Calculated properties

We ran ωB97M-V/SMD//B3LYP-D4 with no outer waters on the aqueous equilibrium [Ag(H2O)5]⁺ + C2H7NO ⇌ [Ag(C2H7NO)(H2O)]⁺ + 4 H2O (ligand, in any protonation state: ethanolamine) (remark: this method missed its lab check; the method's mean absolute error on like measurements is 8.1 log units; a structure keeps a stray imaginary mode) and found that its log10 of the stability constant at 25 °C is 7.7 and its standard Gibbs energy of reaction (Δ_rG°) at 25 °C is -44.2 kJ mol⁻¹. We ran r²SCAN-D4/SMD//B3LYP-D4 with 12 explicit outer waters on the aqueous equilibrium [TeCl5]⁻ + Cl⁻ ⇌ [TeCl6]²⁻ (remark: the same calculation in ωB97M-V/SMD missed its lab check; the method's mean absolute error on like measurements is 1.9 log units) and found that its log10 of the stability constant at 25 °C is 2.4. When the solution equilibrium Cl^- + [Au(H₂O)₄]^3+ <=> [AuCl(H₂O)₃]^2+ + H₂O with water as the solvent is calculated with LC-ωPBE-D3(BJ)/SMD//B3LYP-D4 with no outer waters (remark: the same calculation in ωB97M-V/SMD missed its lab check; the method's mean absolute error on like measurements is 8.8 log units), the log10 of the stability constant at 25 °C is 27.3. We ran ωB97M-V/SMD//B3LYP-D4 with no outer waters on the complex formation step Cu(H₂O)₆²⁺ + Br⁻ ⇄ CuBr(H₂O)₄⁺ + 2 H₂O in aqueous medium (remark: this method missed its lab check; the method's mean absolute error on like measurements is 8.1 log units) and found that its log10 of the stability constant at 25 °C is 9.1 and its standard Gibbs energy of reaction (Δ_rG°) at 25 °C is -51.8 kJ mol⁻¹. When the formation of [Cu(C₃H₄N₂)₂]⁺ from [Cu(C₃H₄N₂)(H₂O)₃]⁺ and C₃H₄N₂ in water with loss of 3 H₂O (ligand, in any protonation state: pyrazole) is calculated with PBE0-D3(BJ)/SMD//B3LYP-D4 with no outer waters (remark: the same calculation in ωB97M-V/SMD missed its lab check; the method's mean absolute error on like measurements is 8.8 log units), the log10 of the stability constant at 25 °C is 7.4. When the aqueous equilibrium [Pt(H2O)4]²⁺ + NO3⁻ ⇌ [Pt(NO3)(H2O)3]⁺ + H2O (ligand, in any protonation state: nitrate) is calculated with DLPNO-CCSD(T)/CBS//B3LYP-D4 plus ωB97M-V/SMD solvation with no outer waters (remark: the same calculation in ωB97M-V/SMD missed its lab check; the method's mean absolute error on like measurements is 9.5 log units), the log10 of the stability constant at 25 °C is 6.1. When [Ga(H₂O)₆]^3+ + C₃H₃N₂^- <=> [Ga(C₃H₄N₂)(OH)(H₂O)₄]^2+ + H₂O (aqueous) (ligand, in any protonation state: pyrazole) is calculated with r²SCAN-D4/SMD//B3LYP-D4 with 12 explicit outer waters (remark: the same calculation in ωB97M-V/SMD missed its lab check; the method's mean absolute error on like measurements is 1.9 log units), the log10 of the stability constant at 25 °C is 12.7. We ran ωB97M-V/SMD//B3LYP-D4 with no outer waters on the complexation reaction [Sc(H₂O)₇]³⁺ + C₂H₆O₇P₂²⁻ = [Sc(C₂H₆O₇P₂)(H₂O)₅]⁺ + 2 H₂O in water (ligand, in any protonation state: 1-hydroxyethane-1,1-diphosphonate) (remark: this method missed its lab check; the method's mean absolute error on like measurements is 8.1 log units) and found that its log10 of the stability constant at 25 °C is 21.7 and its standard Gibbs energy of reaction (Δ_rG°) at 25 °C is -123.9 kJ mol⁻¹. We ran PBE0-D3(BJ)/SMD//B3LYP-D4 with no outer waters on the reaction [Cd(H₂O)₇]²⁺ + C₂H₄NO₂⁻ ⇌ [Cd(C₂H₄NO₂)(H₂O)₄]⁺ + 3 H₂O in aqueous solution (ligand, in any protonation state: glycinate) (remark: the same calculation in ωB97M-V/SMD missed its lab check; the method's mean absolute error on like measurements is 8.8 log units) and found that its log10 of the stability constant at 25 °C is 14.4. We ran LC-ωPBE-D3(BJ)/SMD//B3LYP-D4 with no outer waters on [Co(NH₃)(H₂O)₅]^3+ + NH₃ <=> [Co(NH₃)₂(H₂O)₄]^3+ + H₂O (aqueous) (remark: the same calculation in ωB97M-V/SMD missed its lab check; the method's mean absolute error on like measurements is 8.8 log units) and found that its log10 of the stability constant at 25 °C is 12.7. We ran LC-ωPBE-D3(BJ)/SMD//B3LYP-D4 with no outer waters on the reaction [Sn(H₂O)₅]²⁺ + NO₃⁻ ⇌ [Sn(NO₃)(H₂O)₃]⁺ + 2 H₂O in aqueous solution (ligand, in any protonation state: nitrate) (remark: the same calculation in ωB97M-V/SMD missed its lab check; the method's mean absolute error on like measurements is 8.8 log units) and found that its log10 of the stability constant at 25 °C is 3.9. We ran ωB97M-V/C-PCM//B3LYP-D4 with no outer waters on [Cu(C₃H₄N₂)(H₂O)₅]²⁺(aq) + C₃H₄N₂(aq) ⇌ [Cu(C₃H₄N₂)₂(H₂O)₄]²⁺(aq) + H₂O (ligand, in any protonation state: pyrazole) (remark: the same calculation in ωB97M-V/SMD missed its lab check) and found that its log10 of the stability constant at 25 °C is 4.5.